First-principles data

When the amorphous Al$_2$O$_3$/crystalline HfYN$_2$ interface is calculated with r²SCAN with HSE06 band edges (remark: a learned potential made the glass; doubtful), the hole barrier is 5.264 eV. We ran r²SCAN with hybrid band edges on a film of amorphous Y$_{0.9}$Hf$_{0.1}$O$_{1.55}$ on GaN (remark: a learned potential made the glass) and found that its hole barrier is 1.183 eV. When the amorphous Al$_2$O$_3$/crystalline AgPt interface, with 7 interfacial O atoms per nm² is calculated with r²SCAN with HSE06 band edges (remark: a learned potential made the glass; doubtful), the hole barrier is 1.927 eV. We ran r²SCAN with hybrid band edges on a film of amorphous Zr$_{0.6}$Ga$_{0.4}$O$_{1.8}$ on 4H-SiC (remark: a learned potential made the glass) and found that its hole barrier is 1.889 eV. We ran r²SCAN with HSE06 band edges on the amorphous Al$_2$O$_3$/AlLu interface (remark: a learned potential made the glass; doubtful) and found that its hole barrier is 4.826 eV. We ran r²SCAN with HSE06 band edges on the amorphous HfO$_2$/Os$_3$Al interface (remark: a learned potential made the glass; doubtful) and found that its hole barrier is 3.829 eV. We ran r²SCAN with HSE06 band edges on Al3Ga on amorphous SiO2 (remark: a learned potential made the glass; doubtful) and found that its hole barrier is 5.326 eV. We ran r²SCAN with HSE06 band edges on the amorphous HfO$_2$/crystalline Os$_3$Zr interface, with 2 interfacial O atoms per nm² (remark: a learned potential made the glass; doubtful) and found that its hole barrier is 3.558 eV. When PtSi on amorphous Al2O3 is calculated with r²SCAN with HSE06 band edges (remark: a learned potential made the glass; doubtful), the hole barrier is 3.877 eV. When crystalline Zr3TaN4 on amorphous HfO2 with 2 O/nm² between them is calculated with r²SCAN with HSE06 band edges (remark: a learned potential made the glass; doubtful), the hole barrier is 4.008 eV. We ran r²SCAN+rVV10 with HSE06 band edges on a Re(10-10) contact to monolayer PbI$_2$ (remark: this method failed a lab check: a barrier's change between two contacts, against spectra) and found that its hole barrier is 2.746 eV. When the amorphous ZrO$_2$/Sn$_3$Al interface is calculated with r²SCAN with HSE06 band edges (remark: a learned potential made the glass; doubtful), the hole barrier is 4.132 eV. When crystalline Hf3Re on amorphous HfO2 with 2 O/nm² between them is calculated with r²SCAN with HSE06 band edges (remark: a learned potential made the glass; doubtful), the hole barrier is 4.433 eV. When LaMg$_3$(100) on a Bi$_2$O$_2$Se(112) substrate is calculated with r²SCAN+rVV10 with HSE06 band edges (remark: this method failed a lab check: a barrier's change between two metals on one substrate), the hole barrier is 1.65 eV. When amorphous Ga0.5Ta0.5O1.45N0.36 on GaN is calculated with r²SCAN with hybrid band edges (remark: a learned potential made the glass), the hole barrier is 0.141 eV. When the amorphous HfSiO$_4$/crystalline MoNbN$_2$ interface is calculated with r²SCAN with HSE06 band edges (remark: a learned potential made the glass; doubtful), the hole barrier is 4.657 eV. We ran r²SCAN with hybrid band edges on amorphous Sc0.9La0.1O1.5 on GaN (remark: a learned potential made the glass) and found that its hole barrier is 1.03 eV. We ran r²SCAN with HSE06 band edges on the amorphous ZrO$_2$/PdSi$_3$ interface (remark: a learned potential made the glass; doubtful) and found that its hole barrier is 4.052 eV. When amorphous Nd0.7P0.3O1.8 on GaN is calculated with r²SCAN with hybrid band edges (remark: a learned potential made the glass; 4f levels left out), the hole barrier is 0.513 eV. We ran r²SCAN with hybrid band edges on a film of amorphous Hf$_{0.6}$Si$_{0.4}$O$_{1.45}$N$_{0.36}$ on GaN (remark: a learned potential made the glass) and found that its hole barrier is 0.322 eV. When crystalline Ta3NbC4 on amorphous HfO2 with 4.5 O/nm² between them is calculated with r²SCAN with HSE06 band edges (remark: a learned potential made the glass; doubtful), the hole barrier is 4.004 eV. When the amorphous Al$_2$O$_3$/crystalline MoTaC$_2$ interface, with 4.5 interfacial O atoms per nm² is calculated with r²SCAN with HSE06 band edges (remark: a learned potential made the glass; doubtful), the hole barrier is 3.856 eV. When the amorphous Al$_2$O$_3$/crystalline VWN$_2$ interface is calculated with r²SCAN with HSE06 band edges (remark: a learned potential made the glass; doubtful), the hole barrier is 4.643 eV. When the amorphous ZrO$_2$/crystalline NbRu interface, with 2 interfacial O atoms per nm² is calculated with r²SCAN with HSE06 band edges (remark: a learned potential made the glass; doubtful), the hole barrier is 3.837 eV. We ran r²SCAN with HSE06 band edges on the amorphous HfO$_2$/Ga interface (remark: a learned potential made the glass; doubtful) and found that its hole barrier is 3.977 eV. We ran r²SCAN with hybrid band edges on a film of amorphous Nb$_{0.8}$Zr$_{0.2}$O$_{2.4}$ on GaN (remark: a learned potential made the glass) and found that its hole barrier is 1.085 eV. We ran r²SCAN with HSE06 band edges on the amorphous ZrO$_2$/Re$_3$Hf interface (remark: a learned potential made the glass; doubtful) and found that its hole barrier is 4.038 eV. When a film of amorphous BeSiO$_3$ on 4H-SiC is calculated with r²SCAN with hybrid band edges (remark: a learned potential made the glass), the hole barrier is 3.374 eV. We ran r²SCAN with HSE06 band edges on CaMo on amorphous HfO2 (remark: a learned potential made the glass; doubtful) and found that its hole barrier is 4.643 eV. When the amorphous Al$_2$O$_3$/largely disordered Hf$_3$Cu interface, with 2 interfacial O atoms per nm² is calculated with r²SCAN with HSE06 band edges (remark: a learned potential made the glass; doubtful), the hole barrier is 4.674 eV. We ran r²SCAN with HSE06 band edges on crystalline HfZrN2 on amorphous HfO2 with 4.5 O/nm² between them (remark: a learned potential made the glass; doubtful) and found that its hole barrier is 3.92 eV. We ran r²SCAN with hybrid band edges on a film of amorphous Si$_{0.7}$P$_{0.3}$O$_{2.15}$ on GaN (remark: a learned potential made the glass) and found that its hole barrier is 1.831 eV.